Simulation summary

compound & system & method & remark & ¹⁷O C_Q [MHz] \\
\hline
non-crystalline InGaZnO$_{4}$ formed by cooling at 270 kelvin per picosecond & O atom (bonded to 1 In and 3 Zn; 3.48 Å from the defect) at interstitial H (charge -1; as a hydroxyl; nearest metals Zn at 2.4 Å, Ga at 2.4 Å, Ga at 2.5 Å, In at 2.7 Å and Zn at 2.7 Å) & LAK on r2SCAN geometries & such values missed their lab check; a learned potential made the glass; the structure isn't a minimum in HSE06; it may ionize in a larger cell; metals trap two of the electrons, and in HSE06 such forms are almost never as stable as charge +1; the sign means little, as η is near 1 & -0.95 \\